compound & case & method & Al-As distance (bond to the leaving group) [Å] \\
\hline
the first intermediate in the aqueous cleavage of the Al-As bond of Al(OH)2(H2O)-AsH2 (a cluster model of AlAs) by H3PO4 & 3 further explicit waters, etchant at 1 mol/L, a path on which the metal first binds the new group; at this point: with the bond whole and a new group other than water on the metal & B3LYP-D4/C-PCM & 2.514 \\